First-principles data

At the HSE06 level, intermetallic SrCd6ZnAg3 (Amm2) (at a pressure of 2 GPa) shows a mean atomic volume of 22 A^3/atom.